| crystal | space group | system | method | result |
|---|---|---|---|---|
| Y9In3N2 | P-3m1 | - | rev-vdW-DF2 | electronic DOS in a window of about ±0.4 eV centered on the Fermi energy 0.696 states/eV per atom |
| CaPtAl₂ (11-20) surface | R3m | 4.3 Å thick layer | DFT (r2SCAN) | work function Φ 2.8 eV |
| Mg₂TaN₃ | Cmc2₁ | - | SevenNet-l3i5 (machine-learned potential) | average volume per atom 14 Å3/atom |
| Sc₆ZnSe₅ (010) surface | C2/m | 11.4 Å thick layer | DFT (PBEsol) | electronic DOS in a window of about ±0.2 eV centered on the Fermi energy 0.527 states/eV per atom |